Simulation summary

Formula & Space group & System & Method & Band gap of the bands used, in HSE06 with spin-orbit coupling [eV] \\
\hline
NaZn$_2$InTe$_4$ & I-42m & - & r2SCAN's bands fitted to HSE06's (with spin-orbit coupling) & 1.56 \\
CdI2-type HfS$_2$ & - & - & r2SCAN's bands fitted to HSE06's (with spin-orbit coupling) & 1.57 \\
SrBi$_2$Se$_4$ & R-3m & - & r2SCAN's bands fitted to HSE06's (with spin-orbit coupling) & 0.39 \\
Cu$_3$NbTe$_2$Se$_2$ & Cmm2 & - & r2SCAN's bands fitted to HSE06's (with spin-orbit coupling) & 1.65 \\
trigonal Te & P3121 & - & r2SCAN's bands fitted to HSE06's (with spin-orbit coupling) & 0.37 \\
AgZnGaS$_3$ & C222$_1$ & temperature: 600, bands: hse06, carriers: holes, doping: 19 & r2SCAN's bands fitted to HSE06's (with spin-orbit coupling) & 2.43 \\
Ag2HgSiSe4 & I-42m & - & r2SCAN's bands fitted to HSE06's (with spin-orbit coupling) & 0.90 \\
In2TeSe4 & C2/m & temperature: 300, bands: hse06, carriers: electrons, doping: 19 & r2SCAN's bands fitted to HSE06's (with spin-orbit coupling) & 1.33 \\
CaZn2Te3 & Cc & - & r2SCAN's bands fitted to HSE06's (with spin-orbit coupling) & 2.23 \\
Cd$_4$BeSe$_5$ & I-4 & - & r2SCAN's bands fitted to HSE06's (with spin-orbit coupling) & 1.84 \\
CsKTe & P4/nmm & - & r2SCAN's bands fitted to HSE06's (with spin-orbit coupling) & 2.71 \\
As$_2$TeSe$_2$ & C2/m & - & r2SCAN's bands fitted to HSE06's (with spin-orbit coupling) & 0.92 \\